Calculated properties

Calculations on a neutral Si vacancy in Mg6La2Si3 (P31m) (66-atom cell) with DFT (PBEsol) yield a density of states within about 0.4 eV of the Fermi level of 0.289 states/eV per atom.

With optB88-vdW, we obtain for a neutral Mn-on-Ti antisite (MnTi) in L21 TiMn2Al (32-atom cell) (remark: doubtful) a density of states within about 0.4 eV of the Fermi level of 0.848 states/eV per atom, a spin polarisation near the Fermi level of -58.77 %, a net spin moment of the cell of 24.99 μB and a largest spin moment on one atom of 1.809 μB.

With DFT (PBEsol), we obtain for a Te-on-Mo substitution (TeMo) in cubic perovskite BaMoO3 (Pm-3m, cubic) (12.5% Te) (remark: doubtful: the cell's symmetry or starting geometry may have kept it from a lower structure) a density of states within about 0.4 eV of the Fermi level of 0.359 states/eV per atom.

Calculations on a neutral missing Au atom (VAu) in Zr2PdAu (P4/mmm, tetragonal) (32-atom cell) with r2SCAN meta-GGA yield a density of states within about 0.4 eV of the Fermi level of 0.991 states/eV per atom.

Calculations on a neutral missing Si atom (VSi) (site 4 of 4) in Si2CGe (Pmc21, orthorhombic) (32-atom cell) with r²SCAN+SOC yield a density of states within about 0.4 eV of the Fermi level of 0.191 states/eV per atom.

Calculations on Hf substituting for V in NiV2Se6 (C2/m) (1 in 6) with r²SCAN+D3(BJ) yield a density of states within about 0.4 eV of the Fermi level of 0.314 states/eV per atom.

With r2SCAN meta-GGA, we obtain for a neutral missing Pt atom (VPt) in Ra2ScPtO6 (Fm-3m, cubic) (40-atom cell) a density of states within about 0.4 eV of the Fermi level of 0.689 states/eV per atom.

With mBEEF, we obtain for Ag2ZnSi2 (C2/m, monoclinic) a density of states within about 0.4 eV of the Fermi level of 0.305 states/eV per atom.

Calculations on a Hf-on-Y substitution (HfY) in YZr11 (P6/mmm, hexagonal) (1 in 4) with DFT (PBEsol) yield a density of states within about 0.4 eV of the Fermi level of 1.257 states/eV per atom.

With DFT-LDA, we obtain for an Ir-on-Rh substitution (IrRh) (next to 6 Al and 3 U) in URhAl (P-62m, hexagonal) (1 in 9) a density of states within about 0.4 eV of the Fermi level of 1.833 states/eV per atom, a spin polarisation near the Fermi level of 47.21 %, a net spin moment of the cell of 14.52 μB and a largest spin moment on one atom of 1.440 μB.

Calculations on a neutral In-on-Pd antisite (site 3 of 5) in ZrPd14In (P4/mmm) (32-atom cell) with DFT (PBEsol) yield a density of states within about 0.4 eV of the Fermi level of 0.942 states/eV per atom.

Calculations on a neutral Sn vacancy in SnSi5 (Cmc21) (36-atom cell) with DFT-LDA yield a density of states within about 0.4 eV of the Fermi level of 0.173 states/eV per atom.

Calculations on neutral H in an interstitial position (H_i) in Ti3VGe4Si4 (C2, monoclinic) (36-atom cell) with SOGGA11 yield a density of states within about 0.4 eV of the Fermi level of 0.358 states/eV per atom.

Calculations on Sr2CuO3 (Immm) with HSE06 hybrid DFT yield a density of states within about 0.4 eV of the Fermi level of 0.104 states/eV per atom.

Calculations on a neutral missing Pt atom (VPt) (site 1 of 3) in La2Pt4AlGe3 (P-4m2, tetragonal) (30-atom cell) with DFT (PBEsol) yield a density of states within about 0.4 eV of the Fermi level of 0.548 states/eV per atom.

With r²SCAN+SOC, we obtain for a neutral missing Ba atom (VBa) in BaPd4SnP2 (P4/mmm, tetragonal) (32-atom cell) a density of states within about 0.4 eV of the Fermi level of 0.553 states/eV per atom.